monoclinic ordered Mg0.4Cd0.6Se0.6S0.4 [Cm, no. 8] by PET-OMat-S (machine-learned potential) => bulk modulus 48 GPa
Ga4BAs5 [I-4] by PET-MAD-S 1.6 (machine-learned potential) => bulk modulus 74 GPa